Simulation summary

| Compound | Symmetry | Case | Method | Result |
|---|---|---|---|---|
| InNaSeS | #156 | - | r2SCAN+rVV10 | theoretical band-gap energy 1.9 eV |
| MgB2C2 | Pbcn | - | DFT (r2SCAN) | r2SCAN-BTE κl ∥ a at 300 K 9.55 W/mK; r2SCAN lattice thermal conductivity κL in the b direction at 300 K from the phonon Boltzmann equation 44.51 W/mK; c-axis phonon thermal conductivity κph at T = 300 K (Boltzmann transport equation, r²SCAN meta-GGA) 49.18 W/mK; mean free path above which phonons carry half of the heat at 300 K (Boltzmann transport, r²SCAN) 18.2 nm; direction-averaged phonon thermal conductivity of the isotopically pure crystal at 300 K from the Boltzmann transport equation with r2SCAN 39.80 W/mK; Γ_4ph/Γ_total of heat-carrying phonons at 300 K (r2SCAN, BTE) 4.8 % |
| NiGeSi2O7 | #1 | temperature: 300 | r2SCAN+U | four-phonon contribution to the total scattering rate of heat-carrying phonons at 300 K (BTE, r2SCAN+U) 5.0 %; phonon mean free path at 50% cumulative lattice thermal conductivity at 300 K (BTE, r2SCAN+U) 55.1 nm |
| Zn6Au5Tb3 | #71 | (001) surface | DFT (r2SCAN) | γ_surf 1.3 J m-2 |